Calculated properties

[Sn(C3H2O4)2(H2O)2] (solvent: water), octahedral, singlet, ligand bound by 4 carboxyl O; ligand, in any protonation state: malonate; ωB97M-V/SMD//B3LYP-D4 with no outer waters; intrinsic atomic orbital charge on Sn 2.01 e; mean intrinsic atomic orbital charge per malonate ligand -1.24 e; mean intrinsic atomic orbital charge per water ligand 0.24 e; intrinsic atomic orbital charge on the most positive H 0.461 e